Computed values

HSE06@PBE predicts that a sheet of WMo2S6 (Cm) (2 layers) has a computed E_g of 1.8 eV.